Calculated properties

[r²SCAN] CrO (chromous oxide) [P42/mmc, tetragonal]: lattice mismatch strain on Fe(001) (best symmetry-preserving match) = 2.6 %, minimal coincident interface area (MCIA) with Fe(001) at 2% tolerance = 131 Å², in-plane strain for the best simple symmetry-conserving match to the iron (001) substrate = 2.6 %, misfit strain for the best simple lattice match to Fe(001) = 2.6 %